First-principles data

cubic PbZrO3 (Pm-3m) by DFT-PBE -> calculated band gap Eg 2.33 eV